At the LDA level, the Zr2Co2Sn (100) surface [P4/mbm, no. 127] (10.6 Å slab) (remark: doubtful: it includes the strain energy of another functional's geometry) shows a surface energy σ of 2.01 J/m^2.
At the HISS level, the Nb4VIr5 (101) surface [P4/mmm, no. 123] (11.2 Å slab) (remark: doubtful: it includes the strain energy of another functional's geometry) shows a surface energy σ of 3.08 J/m^2.
According to PBEsol, Ga incorporated on the Cd sublattice (GaCd) in MgCdZn4S6 [R3, no. 146] (1 out of 4) (remark: doubtful: the moment doesn't fit the electron count, so bands are partly filled on this k-mesh) has a net spin magnetization integrated over the cell of 0.750 μ_B and a largest atomic spin magnetic moment of 0.184 μ_B.
According to LDA, the (11-20) surface of CaGeSeO6 [P312] (4.9 Å film) has an ionization energy of 6.54 eV.
According to r²SCAN+D3(BJ)-ATM+SOC, the HfZrAg (100) surface [I4mm, no. 107] (8.0 Å slab) has a density of states N(E) averaged over approximately E_F ± 0.2 eV of 0.960 states/eV per atom.
At the r²SCAN+D3(BJ) level, a neutral Te monovacancy (VTe) in Cd4SSeTe2 [Pmm2, no. 25] (32 atoms per supercell, pure elements as reference) (remark: doubtful: it includes the strain energy of another functional's geometry) shows a formation energy of 2.51 eV.
At the r2SCAN level, scheelite-type CaMoO4 [I41/a] shows a cell parameter a of 5.236 Å, a cell parameter along the c axis of 11.39 Å, a density ρ of 4.253 g/cm3, an avg. NN distance r_NN of 1.891 Å and a mean nearest-neighbour (NN) distance of calcium for a coordination number of 8 of 2.458 Å. Experiment gives CaMoO4 (I41/a) a = 5.226, c = 11.43 Å (scheelite, 298 K, X-ray diffraction) and a density of 4.26 g/cm³ (powellite).
At the PBEsol level, Ta incorporated on the Zr sublattice (TaZr) in Zr4PtSi [P4/mcc, no. 124] (dopant: Ta, 12.5%) shows a density of states N(E) averaged over approximately E_F ± 0.4 eV of 0.897 states/eV per atom.